rev-vdW-DF2//r2SCAN+rVV10 run on dicobalt hexacarbonyl tert-butylacetylene adsorbed on a free monolayer of h-BN, coverage 0.74 per nm², intact (remark: not checked against measurements) finished: adsorption energy (negative if bound) = -0.68 eV
rev-vdW-DF2//r2SCAN+rVV10 run on cyclohexene adsorbed on hydroxylated α-Al2O3(0001), with 15.3 bridging OH per nm², coverage 0.73 per nm², intact (remark: not checked against measurements) finished: adsorption energy (negative if bound) = -0.51 eV
RPA@PBEsol//r2SCAN+rVV10 run on MoO2Cl2 adsorbed on the clean W(110) surface, coverage 0.88 per nm², intact (remark: not checked against measurements; the RPA's k-mesh may be too coarse; partly dissociated, with a bond stretched by over 18%; at best metastable, as a reacted form is lower in r2SCAN+rVV10) finished: adsorption energy (negative if bound) = -4.85 eV
RPBE//rev-vdW-DF2 run on AlH3(N(CH3)3) adsorbed on Al-terminated RuAl(100) precovered with 16.7 O per nm², 1.07 nm² cell (remark: the same calculation in rev-vdW-DF2 missed its lab check on clean surfaces; the surface itself rearranges; the layer rearranges into a lower form than its reference; an adsorbed state may be short-lived; it may split as it lands; the layer has a lower arrangement that the search missed) finished: adsorption energy (negative if bound) = 0.14 eV
r2SCAN+rVV10 run on TaCl5 on H-terminated Si(111), all top-layer Si dangling bonds capped by H, coverage 0.87 per nm², intact (remark: not checked against measurements) finished: adsorption energy (negative if bound) = -0.39 eV
rev-vdW-DF2 run on Ru(dmbd)(CO)3 adsorbed on Ru(0001) precovered with 0.6 dmbd per nm², 1.59 nm² cell, dmbd: 2,3-dimethylbutadiene (remark: this method missed its lab check on clean surfaces; a ligand is bound by another atom than usual) finished: adsorption energy (negative if bound) = -3.73 eV
rev-vdW-DF2//r2SCAN+rVV10 run on HF on an isolated monolayer of MoSe2, coverage 0.66 per nm², intact (remark: not checked against measurements) finished: adsorption energy (negative if bound) = -0.14 eV
RPBE-D3//r2SCAN+rVV10 run on atomic F adsorbed on α-cristobalite SiO2(101) with 4.9 NH2 per nm², coverage 0.61 per nm² (remark: not checked against measurements; the surface is metastable, as it has a lower form; at best metastable, as a reacted form is lower in r2SCAN+rVV10) finished: adsorption energy (negative if bound) = -1.58 eV, adsorption energy (against half a free F2 molecule) = -0.60 eV